DFT results

ScF3(100) at its fivefold site, ligand transfer F* + Si(CH3)4 → CH3* + SiF(CH3)3, which hands CH3 to a top Sc atom (originally bonded to 5 F), 1.62 nm² cell; rev-vdW-DF2//r2SCAN+rVV10 (remark: not checked against measurements; the product has a lower form); overall reaction energy, separated reactants to separated products 1.62 eV; ΔE$_{des}$ of the gaseous product 1.29 eV
aqueous equilibrium [GaF5]²⁻ + F⁻ ⇌ [GaF6]³⁻; PBE0-D3(BJ)/SMD//B3LYP-D4 with no outer waters (remark: the same calculation in ωB97M-V/SMD missed its lab check; the method's mean absolute error on like measurements is 8.8 log units); binding constant expressed as log10 K at 25 °C 2.5